Crystal; Case; Theory; Remark; Binding energy (positive if bound) relative to 2 separate atoms of interstitial H 5.3 Å into the amorphous In3GaZn2O8 (Fermi level at the VBM of amorphous In3GaZn2O8) [eV]; Binding energy (positive if bound) relative to 2 separate atoms of interstitial H 5.3 Å into the amorphous In3GaZn2O8 (Fermi level at the CBM of amorphous In3GaZn2O8) [eV]
In vacancy decorated with 2 H atoms near the amorphous Al2O3/amorphous In3GaZn2O8 interface; 2.3 Å into the amorphous In3GaZn2O8 from interface 1; DFT-HSE06; "one site in one model; includes a wider rearrangement of the stack; not checked against measurements"; -2.32; 1.30